DFT results

Pd₁₃In₂ (space group P1̄) / r²SCAN / states at the Fermi level per eV per atom of its element (Pd 4d) 1.22 / states at the Fermi level per eV per atom of its element (In 5s) 0.075 / states at the Fermi level per eV per atom of its element (In 5p) 0.15
ScRuSn₄ (space group I4/mcm) / r²SCAN / states at the Fermi level per eV per atom of its element (Sc 3d) 0.82 / states at the Fermi level per eV per atom of its element (Ru 4d) 0.79 / states at the Fermi level per eV per atom of its element (Sn 5s) 0.059 / states at the Fermi level per eV per atom of its element (Sn 5p) 0.22
NbNiGe (space group Pnma) / r²SCAN / states at the Fermi level per eV per atom of its element (Nb 4d) 0.82 / states at the Fermi level per eV per atom of its element (Ni 3d) 0.61 / states at the Fermi level per eV per atom of its element (Ge 4s) 0.010 / states at the Fermi level per eV per atom of its element (Ge 4p) 0.14
La₆SnS₅ (space group C2/m) / r²SCAN+rVV10 / states at the Fermi level per eV per atom of its element (La 5d) 0.60 / states at the Fermi level per eV per atom of its element (La 4f) 0.13 / states at the Fermi level per eV per atom of its element (Sn 5s) 0.001 / states at the Fermi level per eV per atom of its element (Sn 5p) 0.24 / states at the Fermi level per eV per atom of its element (S 3p) 0.052
Sc₃Te₂ (space group Pnma) / r²SCAN / states at the Fermi level per eV per atom of its element (Sc 3d) 0.60 / states at the Fermi level per eV per atom of its element (Te 5s) 0.006 / states at the Fermi level per eV per atom of its element (Te 5p) 0.036
Ca₃CuSn₃ (space group C2/m) / r²SCAN / states at the Fermi level per eV per atom of its element (Ca 3d) 0.20 / states at the Fermi level per eV per atom of its element (Cu 3d) 0.10 / states at the Fermi level per eV per atom of its element (Sn 5s) 0.014 / states at the Fermi level per eV per atom of its element (Sn 5p) 0.31
LaNiGe₃ (space group Cmmm) / r²SCAN / states at the Fermi level per eV per atom of its element (La 5d) 0.42 / states at the Fermi level per eV per atom of its element (La 4f) 0.061 / states at the Fermi level per eV per atom of its element (Ni 3d) 0.36 / states at the Fermi level per eV per atom of its element (Ge 4s) 0.020 / states at the Fermi level per eV per atom of its element (Ge 4p) 0.17
Ti₈CuSb₂ (space group C2/m) / r²SCAN / states at the Fermi level per eV per atom of its element (Ti 3d) 0.90 / states at the Fermi level per eV per atom of its element (Cu 3d) 0.068 / states at the Fermi level per eV per atom of its element (Sb 5s) 0.012 / states at the Fermi level per eV per atom of its element (Sb 5p) 0.087
MgMn₂Pt₉ (space group P4/mmm) / r²SCAN / states at the Fermi level per eV per atom of its element (Mn 3d) 0.27 / states at the Fermi level per eV per atom of its element (Pt 5d) 0.80
La₈Ir₃PdAu₄ (space group R3̄m) / r²SCAN / states at the Fermi level per eV per atom of its element (La 5d) 0.60 / states at the Fermi level per eV per atom of its element (La 4f) 0.072 / states at the Fermi level per eV per atom of its element (Ir 5d) 0.089 / states at the Fermi level per eV per atom of its element (Pd 4d) 0.047 / states at the Fermi level per eV per atom of its element (Au 5d) 0.031
LaNi₄CuGa₂ (space group R3̄m) / r²SCAN / states at the Fermi level per eV per atom of its element (La 5d) 0.59 / states at the Fermi level per eV per atom of its element (La 4f) 0.081 / states at the Fermi level per eV per atom of its element (Ni 3d) 0.40 / states at the Fermi level per eV per atom of its element (Cu 3d) 0.13 / states at the Fermi level per eV per atom of its element (Ga 4s) 0.049 / states at the Fermi level per eV per atom of its element (Ga 4p) 0.29
RhIr₃Ge₄ (space group Pm) / r²SCAN / states at the Fermi level per eV per atom of its element (Rh 4d) 0.57 / states at the Fermi level per eV per atom of its element (Ir 5d) 0.57 / states at the Fermi level per eV per atom of its element (Ge 4s) 0.056 / states at the Fermi level per eV per atom of its element (Ge 4p) 0.31
Hf₂NiSi₂ (space group C2/m) / r²SCAN / states at the Fermi level per eV per atom of its element (Hf 5d) 0.88 / states at the Fermi level per eV per atom of its element (Ni 3d) 0.49 / states at the Fermi level per eV per atom of its element (Si 3p) 0.15
MgZrGaAl (space group Pmmm) / r²SCAN / states at the Fermi level per eV per atom of its element (Zr 4d) 0.63 / states at the Fermi level per eV per atom of its element (Ga 4s) 0.017 / states at the Fermi level per eV per atom of its element (Ga 4p) 0.13 / states at the Fermi level per eV per atom of its element (Al 3p) 0.13
Y₂PdGe (space group Amm2) / r²SCAN / states at the Fermi level per eV per atom of its element (Y 4d) 0.40 / states at the Fermi level per eV per atom of its element (Pd 4d) 0.085 / states at the Fermi level per eV per atom of its element (Ge 4s) 0.005 / states at the Fermi level per eV per atom of its element (Ge 4p) 0.38
Ca2Rh3PtAs4 (space group P-4m2) / r²SCAN / states at the Fermi level per eV per atom of its element (Ca 3d) 0.28 / states at the Fermi level per eV per atom of its element (Rh 4d) 0.75 / states at the Fermi level per eV per atom of its element (Pt 5d) 0.59 / states at the Fermi level per eV per atom of its element (As 4s) 0.068 / states at the Fermi level per eV per atom of its element (As 4p) 0.39
ZnNi2O3(O2) (space group C2/m) / r²SCAN+U / states at the Fermi level per eV per atom of its element (Zn 3d) 0.018 / states at the Fermi level per eV per atom of its element (Ni 3d) 0.17 / states at the Fermi level per eV per atom of its element (O 2p) 0.14
Na3Ce2PaSe6 (space group C2/m) / r²SCAN+rVV10 / states at the Fermi level per eV per atom of its element (Ce 5d) 0.66 / states at the Fermi level per eV per atom of its element (Ce 4f) 0.90 / states at the Fermi level per eV per atom of its element (Pa 6d) 0.63 / states at the Fermi level per eV per atom of its element (Pa 5f) 1.97 / states at the Fermi level per eV per atom of its element (Se 4p) 0.048
HfZrMo4 (space group F-43m) / r²SCAN / states at the Fermi level per eV per atom of its element (Hf 5d) 0.42 / states at the Fermi level per eV per atom of its element (Zr 4d) 0.43 / states at the Fermi level per eV per atom of its element (Mo 4d) 0.41
Ti₅In₄Al (space group P4/mmm) / r²SCAN / states at the Fermi level per eV per atom of its element (Ti 3d) 0.96 / states at the Fermi level per eV per atom of its element (In 5s) 0.010 / states at the Fermi level per eV per atom of its element (In 5p) 0.14 / states at the Fermi level per eV per atom of its element (Al 3p) 0.13
Y10Al3Sb3 (space group P-62m) / r²SCAN / states at the Fermi level per eV per atom of its element (Y 4d) 0.71 / states at the Fermi level per eV per atom of its element (Al 3p) 0.28 / states at the Fermi level per eV per atom of its element (Sb 5s) 0.007 / states at the Fermi level per eV per atom of its element (Sb 5p) 0.056
La₃RuIn₃Ge₂ (space group P6̄2m) / r²SCAN / states at the Fermi level per eV per atom of its element (La 5d) 0.64 / states at the Fermi level per eV per atom of its element (La 4f) 0.047 / states at the Fermi level per eV per atom of its element (Ru 4d) 0.61 / states at the Fermi level per eV per atom of its element (In 5s) 0.028 / states at the Fermi level per eV per atom of its element (In 5p) 0.26 / states at the Fermi level per eV per atom of its element (Ge 4s) 0.009
NpBe₂Si₂ (space group P4/nmm) / r²SCAN / states at the Fermi level per eV per atom of its element (Np 6d) 0.29 / states at the Fermi level per eV per atom of its element (Np 5f) 0.77 / states at the Fermi level per eV per atom of its element (Si 3p) 0.11
Mo₂Ni₅Pt₂ (space group C2/m) / r²SCAN / states at the Fermi level per eV per atom of its element (Mo 4d) 1.49 / states at the Fermi level per eV per atom of its element (Ni 3d) 0.90 / states at the Fermi level per eV per atom of its element (Pt 5d) 0.45